Compound	Space group	System	Theory	Remark	Result
wurtzite aluminium nitride(10-10) surface	-	5.4 Å film	PET-OMat-S (machine-learned potential)	-	surface energy 1.98 J/m2
GaRu₂P(100) surface	P2₁	4.8 Å film	LAK	-	computed band gap 0.00 eV
Ga8Se5S3	P3m1	Zn substituting for Ga (site 7 of 8), 1 in 24	PET-OMat-S+D3(BJ) (machine-learned potential)	-	substitution energy 0.73 eV
Mo₂TaTiSi₈	C222	-	LAK	doubtful: it includes the strain energy of another functional's geometry	energy of formation -0.33 eV/atom